oxygen vacancy in amorphous In–Al–Zn–O (In:Al:Zn = 3:1:2), Fermi level at the conduction band minimum, against ½O2 | HISS (remark: a learned potential made the glass; not checked against measurements; some of its traps are shallow in r2SCAN, and may ionise in a larger cell) | std. dev. of formation energy over sites, q = 0: 0.87 eV
Cl_O in amorphous In-Ga-Zn-O (In:Ga:Zn = 3:2:1), Fermi level at the conduction band minimum, against ½Cl2 and ½O2 | HISS (remark: a learned potential made the glass; not checked against measurements) | std. dev. of formation energy over sites, q = +1: 0.64 eV
an O vacancy in amorphous In-Hf-Zn oxide (In:Hf:Zn = 3:1:2), Fermi level at the conduction band minimum, against ½O2 | HSE06 hybrid DFT (remark: a learned potential made the glass; not checked against measurements) | std. dev. of formation energy over sites, q = +2: 0.62 eV
H at an interstitial site in amorphous Sn-Zn oxide (Sn:Zn = 2:1 at. ratio), Fermi level at the conduction band minimum, against ½H2 | HISS (remark: a learned potential made the glass; not checked against measurements) | std. dev. of formation energy over sites, q = +1: 0.17 eV | SD over sites of the formation energy E_f in the -1 charge state (non-hydride configurations excluded at -1): 0.37 eV
H interstitial in amorphous In-Ga-Zn-O (In:Ga:Zn = 4:1:1), Fermi level at the conduction band minimum, against ½H2 | HSE06 (relaxed in HSE06) (remark: a learned potential made the glass; not checked against measurements) | std. dev. of formation energy over sites, q = +1: 0.23 eV
oxygen vacancy in amorphous In–Ga–Sn–O (In:Ga:Sn = 4:1:1), Fermi level at the conduction band minimum, against ½O2 | HSE06 (relaxed in HSE06) (remark: a learned potential made the glass; not checked against measurements; some of its traps are shallow in r2SCAN, and may ionise in a larger cell) | std. dev. of formation energy over sites, q = 0: 0.46 eV
one H sitting in an O vacancy of amorphous Ga-Zn oxide having Ga:Zn = 5:1, Fermi level at the conduction band minimum, against ½O2 and ½H2 | r2SCAN meta-GGA (remark: a learned potential made the glass; not checked against measurements; at some sites another trap is over 1 eV lower) | std. dev. of formation energy over sites, q = -1: 0.43 eV
Cl_O in amorphous In-Ga-Zn-O (In:Ga:Zn = 5:1:6), Fermi level at the conduction band minimum, against ½Cl2 and ½O2 | HSE06 (relaxed in HSE06) (remark: a learned potential made the glass; not checked against measurements; the sites that gave a value needn't be typical; some sites trap no further electrons; some of its traps are shallow in r2SCAN, and may ionise in a larger cell) | std. dev. of formation energy over sites, q = -1: 0.41 eV
one H sitting in an O vacancy of amorphous Sn-Zn oxide having Sn:Zn = 1:2, Fermi level at the conduction band minimum, against ½O2 and ½H2 | HSE06 hybrid DFT (remark: a learned potential made the glass; not checked against measurements; some of its traps are shallow in r2SCAN, and may ionise in a larger cell) | std. dev. of formation energy over sites, q = -1: 0.54 eV
F on O's site in amorphous Ga-Zn oxide (Ga:Zn = 1:1), Fermi level at the conduction band minimum, against ½F2 and ½O2 | HSE06 (relaxed in HSE06) (remark: a learned potential made the glass; not checked against measurements; some of its traps are shallow in r2SCAN, and may ionise in a larger cell) | std. dev. of formation energy over sites, q = -1: 0.36 eV
F_O in amorphous In-Ga-Zn-O (In:Ga:Zn = 2:1:2), Fermi level at the conduction band minimum, against ½F2 and ½O2 | HSE06 (relaxed in HSE06) (remark: a learned potential made the glass; not checked against measurements; some sites trap no further electrons) | std. dev. of formation energy over sites, q = +1: 0.37 eV
an O vacancy holding one H in amorphous In-Si-Zn oxide (In:Si:Zn = 3:1:2), Fermi level at the conduction band minimum, against ½O2 and ½H2 | HSE06 (relaxed in HSE06) (remark: a learned potential made the glass; not checked against measurements; some of its traps are shallow in r2SCAN, and may ionise in a larger cell; at some sites another trap is over 1 eV lower) | std. dev. of formation energy over sites, q = -1: 0.46 eV